Simulation summary

transition-state theory on PBEsol with r2SCAN+rVV10's prefactor gives a single iron atom on the (111) face of iridium (remark: the same calculation in r2SCAN+rVV10 missed its lab check on barriers) a hop frequency per pathway in the easiest direction at 25 °C of 5.8e+07 s⁻¹, a hop frequency per pathway in the easiest direction at 100 °C of 5.1e+08 s⁻¹, a hop frequency per pathway in the easiest direction at 250 °C of 6.2e+09 s⁻¹ and a hop frequency per pathway in the easiest direction at 400 °C of 2.5e+10 s⁻¹.
r²SCAN gives an O atom (bonded to 1 In, 1 Ga and 1 Zn; 2.66 Å from the defect) at an O vacancy (charge 0; the missing O was bonded to 2 In, 1 Ga and 1 Zn; nearest metals In at 1.7 Å, In at 1.9 Å, Zn at 2.6 Å, Ga at 3.2 Å and Ga at 3.3 Å) in amorphous In-Ga-Zn oxide (In:Ga:Zn = 5:1:3) (remark: such values missed their lab check; a learned potential made the glass) a ¹⁷O NMR quadrupolar coupling parameter C_Q of 5.24 MHz and a quadrupole asymmetry parameter η of 0.46.
r2SCAN+rVV10 gives one Ne atom in amorphous-phase LaAlO3 (remark: not checked against measurements; a learned potential made the glass; in some cells the top is approximate, as no saddle converged, or a structure isn't fully relaxed, or a lower site may be missing) a median migration energy Em of 5 model cells (deepest site to the peak of the lowest-barrier path across the glass) of 1.52 eV and a median ZPE-corrected diffusion barrier over 5 cells, from the most stable site to the highest point of the easiest path through the amorphous network of 1.53 eV.
HSE predicts that the N_{O}–Mg_{Zn} complex in indium gallium zinc oxide (InGaZnO4) (space group P2/m) (with its cations ordered, on the O site with 2 Ga + 2 Zn neighbours at a mean 2.03 Å, net spin 1 μB at charge +2 and 0 μB at charge +1, in a metastable form at charge +2) (remark: one charge is never the lowest (negative U); the pair isn't bound at some charges; such values missed their lab check) has a structural relaxation energy of the q = +2 state from the atomic positions of the q = +1 state of 1.37 eV, a SHR in charge state +2, from the geometry of charge state +1 of 34, an effective phonon energy at charge +2, +2/+1 configuration coordinate of 37 meV, a structural relaxation energy of the q = +1 state from the atomic positions of the q = +2 state of 1.53 eV, a SHR in charge state +1, from the geometry of charge state +2 of 36 and an effective phonon energy at charge +1, +2/+1 configuration coordinate of 39 meV.
DD-PBE0 on HSE06 geometries gives C on Al's site next to C on O's site in alpha-Al2O3 (space group R-3c) (charge 0, spin 1/2, about C1 symmetry, nucleus: Al with 5 O at 1.84 to 2.00 Å and 1 C at 2.06 Å, 2.06 Å from the atom with the most spin) (remark: the isotropic part lacks core polarization) a ²⁷Al Fermi contact coupling A_iso of 59.7 MHz and a ²⁷Al anisotropic hyperfine constant b (A∥ = a + 2b) of 8.93 MHz.
PBE0-D3(BJ) on r2SCAN+rVV10 geometries predicts that the reaction Ge-Se + H2O → Ge-OH + H-Se of one molecule with one Ge-Se bond in amorphous GeSe (at one 2.52 Å bond picked for a low transition state, with the attacked Ge bonded to 3 Se, and the leaving Se to 2 Ge at an angle of 89° to the bond) (remark: not checked against measurements; a learned potential made the glass) has an E(pre-reaction complex) − E(empty glass) − E(free molecule) of -0.37 eV.
DD-r2SCAN + one-dimensional multiphonon theory with HSE06 coupling gives Hg_{Ti} in antiferrodistortive strontium titanium trioxide (net spin 1 μB at charge -1 and 0 μB at charge -2) (remark: one charge is never the lowest (negative U); the carrier changes its orbital on the way; depends on the cell's size; may include a distortion of the host itself; from an extrapolated curve; other routes probably dominate; such values missed their lab check badly, and real capture can be far faster) a direct nonradiative multiphonon hole capture cross section at room temperature, initial charge state -2 of 4.5e-15 cm².
RPBE on r2SCAN+rVV10 geometries predicts that Sc adatom on free-standing 1T-phase PtSe2 monolayer with a single Pt monovacancy (remark: the same calculation in r2SCAN+rVV10 missed its lab check; may not be converged; the atom pulls one of the sheet's from its place) has a relative energy of the permeation transition state (reference: isolated atom) of -4.87 eV and a transition-state energy of through-layer migration, adatom on the pristine layer as reference of -1.33 eV.
B2GP-PLYP-D3(BJ)//ωB97X-D3(BJ) predicts that the gas-phase dissociation LaH(tBu)2 → LaH(tBu) + tBu (remark: not checked against measurements) has a bond strength (BDE, 0 K) of 2.48 eV.
BEEF-vdW on rev-vdW-DF2 geometries gives an ordered monolayer of the amine C12H27N (R-NH2 → RNH2*, R = dodecyl) on bare WC(0001), ending in W (5.47 molecules per nm², 2 per cell) (remark: this kind of calculation missed its lab check; such changes were mostly too negative) a coating-induced work function change of -3.01 eV.
TASK predicts that V_O + H near the interface of m-HfO2(001) on amorphous SiO2 (2.5 Å into the monoclinic HfO2 from interface 1) (remark: one site in one model; a nearby site is lower; a lower state of another sort isn't counted; includes a wider rearrangement of the stack; the same calculation in HSE06 missed its lab check) has a trap level Et(+1/-1) above EV of monoclinic HfO2 of 4.31 eV.
RPBE predicts that a single Pt adatom at a B step (with a triangular microfacet) of Rh(111) has an E(step foot) − E(terrace) of -0.765 eV.
r2SCAN+rVV10 predicts that Sn(NMe2)4 adsorbed on hydroxylated wurtzite ZnO(0001), with 5.6 bridging OH per nm² (coverage 0.92 per nm², intact) (remark: the slab has an unscreened polarization field; a bond of the surface opens) has a surface deformation energy of 1.71 eV, an adsorbate preparation energy of 1.40 eV, an interaction energy of the deformed adsorbate and surface of -5.97 eV and a nonlocal dispersion component of E_ads of -1.01 eV.
r²SCAN gives an O atom (bonded to 3 Ga; 3.01 Å from the defect) at an O vacancy holding one H (charge +1; as H on metal; the missing O was bonded to 3 Ga; nearest metals Ga at 1.9 Å, Ga at 2.1 Å, Ga at 2.4 Å, Ga at 3.4 Å and Ga at 3.6 Å) in amorphous indium-gallium oxide (1:5 In:Ga) (remark: such values missed their lab check; a learned potential made the glass; includes a lasting rearrangement of the glass) a ¹⁷O NMR quadrupolar coupling parameter C_Q of 3.14 MHz and a quadrupole asymmetry parameter η of 0.71.
GGA-PBEsol predicts that Sn (space group I41/amd) (white-tin-type structure, in shear on (010) along [100], other stresses relaxed) (remark: the structure may change to another form before the highest stress) has a shear component of the Cauchy stress at an imposed shear strain of 15.8% of 1.97 GPa and a shear component of the Cauchy stress at an imposed shear strain of 17.5% of 1.86 GPa.
GGA-PBEsol predicts that Sn-alloyed SrHfO3 perovskite with 4 Sn on the Hf sublattice per 8 formula units (one quasi-random cell, stress-free, space group P-1, pseudocubic axes a ≤ b ≤ c, single domain at 0 K and fixed strain) (remark: the same calculation in r2SCAN+rVV10 missed its lab check) has a lowest principal value of the static dielectric constant κ of 20.2, a second-largest principal static dielectric constant of 22.0 and a static dielectric constant κ along the highest-permittivity principal axis of 23.4.
PBEsol ΔSCF on r2SCAN+rVV10 geometries gives a Si atom (in a molecule with no bond to the surface; bonded to H and 3 N) of intact adsorbed SiH(NMe2)3 on α-cristobalite SiO2(101) surface with 2.4 OSi(CH3)3 and 2.4 OH groups per nm² (coverage 0.61 per nm²) (remark: its lab check passed, but had no case like this; one of several forms of this termination) a Si 2p3/2 binding energy (referenced to the vacuum level of the adsorbate-free surface, calibrated to one measured line) of 105.74 eV and a ΔBE(Si 2p3/2) vs. the substrate peak of -1.85 eV.
DD-PBE0 on HSE06 geometries predicts that Si on Ga's site next to Ti on Ga's site in β-Ga2O3 (space group C2/m) (charge +1, spin 1/2, on the Ga site with 4 O at a mean 1.84 Å and the Ga site with 6 O at a mean 2.00 Å, about Cs symmetry, nucleus: Si with 4 O at 1.64 to 1.65 Å, part of the defect, 3.31 Å from the atom with the most spin) has a local spin population from Voronoi analysis of 0.000 electrons.
r²SCAN predicts that an In atom (neighbours O at 2.06, 2.09, 2.16, 2.16 and 2.19 Å; nearest metal Zn at 2.99 Å; 4.42 Å from the defect) at an O vacancy with one H 3.0 Å away (charge 0; as H on metal; the missing O was bonded to 2 In and 2 Zn; the metals nearest to the vacant site are In at 1.8 Å, Zn at 2.1 Å, Zn at 2.1 Å, Zn at 2.5 Å and Zn at 3.4 Å) in In-Ga-Zn oxide (amorphous, 2:1:3 metal atomic ratio) (remark: not checked against measurements; a learned potential made the glass; the structure isn't a minimum in HSE06; this method's Ga and In couplings were 30 to 70% too small in two measured radicals; the isotropic part lacks core polarization; this form is never the stable one in HSE06) has a ¹¹⁵In Fermi contact hyperfine coupling of 90.0 MHz, a ¹¹⁵In hyperfine coupling tensor principal component (smallest in magnitude) of 87.0 MHz, a principal value of A(¹¹⁵In) with the second-largest magnitude of 87.6 MHz and a ¹¹⁵In hyperfine coupling tensor principal component (largest in magnitude) of 95.2 MHz.
rev-vdW-DF2 predicts that the band of the scissor of GeH2 bonded to Ge and Si (one mode per cell) at the reacting site after the step Ge2H6(g) → Ge2H5* + H* (at two bonded surface atoms (bare Si and bare Si)) on H-terminated Si(110) (apart from the reaction site) (1.3 nm² cell) (remark: not checked against measurements; the product may have lower forms) has an integrated IR absorption intensity per cell, polarised along the surface normal of 5.7 km/mol.
LAK on r2SCAN geometries gives an In atom (bonded to 5 O; 3.62 Å from the defect) at interstitial H (charge +1; as a hydroxyl; nearest metals Ga at 2.5 Å, In at 2.6 Å, Ga at 2.6 Å, Ga at 2.7 Å and In at 2.8 Å) in amorphous indium-gallium oxide (1:1 In:Ga) (remark: such values missed their lab check, which had only other elements; a learned potential made the glass; includes a lasting rearrangement of the glass) a ¹¹⁵In nuclear quadrupole coupling constant (C_Q) of 172 MHz.
optB88-vdW//rev-vdW-DF2 predicts that the reaction SiHCl3* → SiCl3* + H* on Si-terminated C54-TiSi2(111) precovered with 17.6 Ti per nm² (1.36 nm² cell) (remark: the same calculation in rev-vdW-DF2 missed its lab check on clean surfaces' barriers; the program warned about an electronic state; no saddle, as the path falls straight to the products; a reactant or product has no intact minimum; further bonds break past the saddle) has an energy of the highest point on the proposed path relative to the gas-phase reactant of -0.52 eV.
PBEsol on HSE06 geometries predicts that interstitial H (charge -1; 2.5 Å into the amorphous SiO2 from the interface; nearest its centre are H at 0.0 Å, Si at 1.4 Å and O at 2.3 Å) in a stack of bilayer of a-Hf0.5Zr0.5O2 on top of a-SiO2 (remark: atoms' shifts narrowly missed their lab check; one small model of the interface) has a defect-induced initial-state Si 2p core-level shift for one atom 1.4 Å from the defect center of -0.98 eV, a defect-induced O 1s BE shift without final-state effects (one atom 2.3 Å from the defect center, lower signed value of the 2 site types there) of -1.29 eV, a defect-induced chemical shift of the oxygen 1s binding energy (initial state, one atom, higher-valued of 2 environments at 2.3 Å from the defect centre) of -0.28 eV, a defect-induced O 1s BE shift without final-state effects (one atom 2.4 Å from the defect center, lower signed value of the 2 site types there) of -0.15 eV, an average initial-state O 1s BE shift due to the defect for the 2 atoms in the higher-valued of 2 groups 2.4 Å from its center of -0.04 eV and a defect-induced initial-state Si 2p core-level shift for one atom 2.6 Å from the defect center of -0.13 eV.
transition-state theory on RPBE//r2SCAN+rVV10 gives the reaction NH3(g) + C2H5* → NH2* + C2H6(g) (exchange with a surface group; the molecule's H atom bonds to the surface group's C atom, and the rest of the molecule stays on the surface) at a surface In atom on otherwise clean InN(11-20) (a neighbouring N bears H, 1.40 nm² cell) (remark: not checked against measurements; the barrier may be largely the molecule's release from another site) a common logarithm of the barrier-crossing frequency per free site, in s⁻¹, from the gas at 1 Torr and 400 °C of -3.1, a common logarithm of the barrier-crossing frequency per free site, in s⁻¹, from the gas at 1 Torr and 550 °C of -2.1, a common logarithm of the barrier-crossing frequency per free site, in s⁻¹, from the gas at 1 Torr and 700 °C of -1.3, a log10 k_ads→TS (k in s⁻¹) at 400 °C of 1.2, a log10 k_ads→TS (k in s⁻¹) at 550 °C of 3.4 and a log10 k_ads→TS (k in s⁻¹) at 700 °C of 4.9.